Simulation summary

C16H20B2N2 in P2_1/c by r2SCAN+D4 → net magnetic moment 0.00 μB per atom
MgHf2H6 in R-3m by r²SCAN → net magnetic moment 0.00 μB per atom
NaTi2BrCl8 in C2/c by r2SCAN+U+rVV10 → net magnetic moment 0.00 μB per atom
SmS2 in C2/m by r²SCAN (remark: 4f moments left out) → net magnetic moment 0.00 μB per atom
SrAlSn in P6_3/mmc by r²SCAN → net magnetic moment 0.00 μB per atom
ZrSnN2 in R-3m by HSE06 → net magnetic moment 0.00 μB per atom
CaAg5 in P6/mmm by r²SCAN → net magnetic moment 0.00 μB per atom
Co3BeSi4 in C2/m by r²SCAN → net magnetic moment 0.00 μB per atom
Na2LiP7 in P-1 by r²SCAN → net magnetic moment 0.00 μB per atom
Hf5NbN6 in C2/m by r²SCAN → net magnetic moment 0.00 μB per atom
InMo3Re3Se8 in R3 by r2SCAN+rVV10 → net magnetic moment 0.00 μB per atom
Co4Fe8Te3Se9 in Pm by r²SCAN → net magnetic moment 0.00 μB per atom
Nd4SbTe3 in Pm-3m by r2SCAN+rVV10 (remark: 4f moments left out) → net magnetic moment 0.00 μB per atom
Cu24MgAl7S32 in Cm by r²SCAN → net magnetic moment 0.00 μB per atom
PaNi2Ge2 in I4/mmm by PBEsol → net magnetic moment 0.00 μB per atom
CuNi2O4 in Fd-3m by r²SCAN → net magnetic moment 0.14 μB per atom
Lu3HfN4 in Pm-3m by PBEsol → net magnetic moment 0.00 μB per atom
NiHfSi2O7 in C2 by r2SCAN+U → net magnetic moment 0.00 μB per atom
TiTa4W4Sn in R3m by r²SCAN → net magnetic moment 0.00 μB per atom
ordered W0.5Mo0.5Ru in Pmm2 by SCAN → net magnetic moment 0.00 μB per atom
ScTe2 in Immm by r²SCAN → net magnetic moment 0.00 μB per atom
Hf3Ti2NbN6 in Cm by r²SCAN → net magnetic moment 0.00 μB per atom
AgBiTeSe in R3m by HSE06+D3 → net magnetic moment 0.00 μB per atom
NaPbMgInSe4 in Imma by r²SCAN → net magnetic moment 0.00 μB per atom